Computed values

The F–Li complex (FO–LiBe) in wurtzite BeO [P6_3mc, #186] (ground-state configuration in each charge state) was studied in HSEsol (remark: the pair may not be bound; not checked against measurements), where its lowest principal elastic dipole moment at charge -2 and E_F = E_v (positive sign: defect expands the lattice) equals 14.4 eV, its P_2 (principal elastic dipole components ordered P_1 ≤ P_2 ≤ P_3, positive = expansive), q = -2, E_F = E_VBM equals 19.0 eV and its highest elastic dipole principal value for the defect with charge -2, Fermi level at the top of the valence band (expansion positive) equals 28.3 eV.
Within DFT-HSE06, Ga on P's site in zinc-blende InP [F-43m] (in its lowest form at each charge) (remark: the spin is unsure) is found to have a lowest principal elastic dipole moment at charge 0 (positive sign: defect expands the lattice) of 2.5 eV, a second-largest principal component of the elastic dipole tensor for charge state 0 (positive if the defect expands the lattice) of 3.4 eV and a highest principal component of the elastic dipole tensor, P_max (charge state 0, positive for expansion of the host) of 7.9 eV.
A pair made of Be at the Si position and vanadium at the Si position in 4H-SiC (ground-state configuration in each charge state) was studied in DFT-r2SCAN (remark: not checked against measurements), where its lowest principal elastic dipole moment at charge -1 and E_F = E_v (positive sign: defect expands the lattice) equals -0.9 eV, its P_2 (principal elastic dipole components ordered P_1 ≤ P_2 ≤ P_3, positive = expansive), q = -1, E_F = E_VBM equals 1.5 eV and its highest elastic dipole principal value for the defect with charge -1, Fermi level at the top of the valence band (expansion positive) equals 3.6 eV.
The Bi–Ga complex (BiSi–GaSi) in Si (ground-state configuration in each charge state) was studied in DFT-HSE06, where its lowest principal elastic dipole moment at charge 0 (positive sign: defect expands the lattice) equals 10.8 eV, its second-largest principal component of the elastic dipole tensor for charge state 0 (positive if the defect expands the lattice) equals 11.1 eV and its highest principal component of the elastic dipole tensor, P_max (charge state 0, positive for expansion of the host) equals 11.1 eV.